Cl4 Cs2 O2 Ru1(100) surface (#139), 14.5 Å thin film / rev-vdW-DF2 (remark: doubtful: it includes the strain energy of another functional's geometry) / γ_surf 0.17 J/m^2
Al3 Pt1 Ti2(010) surface (#65), 12.0 Å thin film / PET-OMAD-S (machine-learned potential) / γ_surf 1.91 J/m^2
ScWO4 (Cmmm), (010) surface, 6.9 Å film / MS-PBEl (remark: doubtful: it includes the strain energy of another functional's geometry) / γ_surf 0.55 J/m^2
Al3 Mn1(100) surface (#136), 6.2 Å thin film / PBEsol / γ_surf 1.87 J/m^2
hcp tin(11-20) surface, 11.8 Å thin film / WC (remark: doubtful: it includes the strain energy of another functional's geometry) / γ_surf 0.48 J/m^2 [observed: Sn (I41/amd): mean surface energy = 0.673 J/m² (at melting point, in vacuum, zero creep)]
Pd1 Ru4 Si5(110) surface (#123), 4.1 Å thin film / PBEsol / γ_surf 1.74 J/m^2
Zr2NbAg (P4/mmm), (110) surface, 7.2 Å film / HSE06 (remark: doubtful: it includes the strain energy of another functional's geometry) / γ_surf 1.81 J/m^2
Ba1 Bi1 F1 Mg1(100) surface (#129), 7.0 Å thin film / r2SCAN / γ_surf 0.65 J/m^2
Cr1 Ru5(010) surface (#8), 5.3 Å thin film / HSE06 (remark: doubtful: it includes the strain energy of another functional's geometry) / γ_surf 3.47 J/m^2
P2 Ru2 Sc1(100) surface (#139), 4.0 Å thin film / r2SCAN+SOC / γ_surf 2.02 J/m^2
Cu1 Rh1 Sn1 Ti1(110) surface (#216), 8.8 Å thin film / HISS+SOC (remark: doubtful: it includes the strain energy of another functional's geometry) / γ_surf 1.76 J/m^2
Ba6 F1 O5(010) surface (#12), 11.6 Å thin film / HSE06 (remark: doubtful: it includes the strain energy of another functional's geometry) / γ_surf 0.73 J/m^2
Ag3 Ga2(10-11) surface (#148), 12.0 Å thin film / r2SCAN (remark: doubtful: the cells may differ in a second way, such as a distortion that only some of them made, so their differences needn't come from the stated change) / γ_surf 0.51 J/m^2
Ca5 S6 Sr1(010) surface (#12), 6.0 Å thin film / PET-MAD-S 1.6+D3(BJ) (machine-learned potential) / γ_surf 1.29 J/m^2
Zr2Ni4GaSb (P-3m1), (10-10) surface, 10.7 Å film / HSE06 (remark: doubtful: it includes the strain energy of another functional's geometry) / γ_surf 2.28 J/m^2
Ni4 Pt5(001) surface (#12), 15.1 Å thin film / MEAM (force field) / γ_surf 1.84 J/m^2